When Cu9Eu2In8 (R-3m) is calculated with r2SCAN, the direction-averaged CLTE at 300 K (full QHA with r2SCAN) is 23.4 10⁻⁶/K, the fraction of the positive contribution to thermal expansion canceled by modes with negative Grüneisen parameters at 300 K (r2SCAN) is 0.00 % and the E·⟨α_L⟩² (⟨α_L⟩ from r2SCAN at T = 300 K) is 44.4 J/(m³ K²).
We ran r2SCAN on Al3Hf2Ti2 (P6/mmm) and found that its direction-averaged CLTE at 300 K (full QHA with r2SCAN) is 8.2 10⁻⁶/K and its fraction of the positive contribution to thermal expansion canceled by modes with negative Grüneisen parameters at 300 K (r2SCAN) is 0.00 %.
We ran r2SCAN on AlLaO6Te (P-6c2) and found that its direction-averaged CLTE at 300 K (full QHA with r2SCAN) is 4.6 10⁻⁶/K, its fraction of the positive contribution to thermal expansion canceled by modes with negative Grüneisen parameters at 300 K (r2SCAN) is 2 % and its r2SCAN-calculated κ_ph/CLTE at T = 300 K is 2.58 MW/m.
When Co2Hf2SbSn (P-4m2) is calculated with r2SCAN, the direction-averaged CLTE at 300 K (full QHA with r2SCAN) is 8.4 10⁻⁶/K and the fraction of the positive contribution to thermal expansion canceled by modes with negative Grüneisen parameters at 300 K (r2SCAN) is 0.00 %.
When As4Ca4FNa5O16 (I-4) is calculated with r2SCAN, the direction-averaged CLTE at 300 K (full QHA with r2SCAN) is 20.8 10⁻⁶/K, the fraction of the positive contribution to thermal expansion canceled by modes with negative Grüneisen parameters at 300 K (r2SCAN) is 0.00 % and the absolute deviation of the average CLTE at 300 K from 17 × 10⁻⁶/K, calculated with r²SCAN is 1.5 10⁻⁶/K.
We ran r2SCAN+rVV10 on ordered NiTe0.5S1.5 (P2_1) and found that its direction-averaged CLTE at 300 K (full QHA with r2SCAN) is 12.0 10⁻⁶/K and its proportion of the positive part of the thermal expansion coefficient α at 300 K cancelled by phonons with Grüneisen parameter γ < 0, from r2SCAN with van der Waals corrections is 1 %.
We ran r2SCAN on As4Ca4FKNa4O16 (I-4) and found that its direction-averaged CLTE at 300 K (full QHA with r2SCAN) is 19.0 10⁻⁶/K, its fraction of the positive contribution to thermal expansion canceled by modes with negative Grüneisen parameters at 300 K (r2SCAN) is 0.00 % and its absolute deviation of the average CLTE at 300 K from 17 × 10⁻⁶/K, calculated with r²SCAN is 0.2 10⁻⁶/K.
When delafossite CuGaO2 (R-3m) is calculated with r2SCAN, the direction-averaged CLTE at 300 K (full QHA with r2SCAN) is 7.0 10⁻⁶/K, the fraction of the positive contribution to thermal expansion canceled by modes with negative Grüneisen parameters at 300 K (r2SCAN) is 1 % and the r2SCAN-calculated κ_ph/CLTE at T = 300 K is 4.31 MW/m.